## monolayer GeS (SnS type), biaxial strain ε = -4%, uniform polarization switching, fixed cell
r²SCAN results
remark: not checked against measurements; the gap closes away from the polar form, so it's sensitive to the k-mesh
transition barrier between opposite polarization states: 573.51 meV per 4-atom cell

## monolayer GeSe (SnS type), biaxial strain ε = +1%, uniform polarization switching, fixed cell
LDA results
remark: not checked against measurements
transition barrier between opposite polarization states: 25.80 meV per 4-atom cell

## monolayer SnSe (SnS type), at +2% strain along the zigzag axis with the other axis held, uniform polarization reversal at fixed lattice
r²SCAN+rVV10 results
remark: not checked against measurements
transition barrier between opposite polarization states: 61.11 meV per 4-atom cell

## single layer of SnS-type SnS, at +2% strain along the armchair axis with the other axis held, uniform polarization reversal at fixed lattice
HSE06 on r²SCAN+rVV10 geometries results
remark: not checked against measurements; not at this method's own saddle
transition barrier between opposite polarization states: 122.31 meV per 4-atom cell